Task: estimate the optB88-vdW//rev-vdW-DF2 result for MoF on O-precovered Mo(110) (6.2 O/nm²) (1.12 nm² cell) (remark: the same calculation in rev-vdW-DF2 missed its lab check on clean surfaces).
Answer: ΔEf (vs. Mo(s), HF(g), H2(g)) 0.25 eV and shift in adsorption energy vs. the clean surface (positive if weaker) 0.75 eV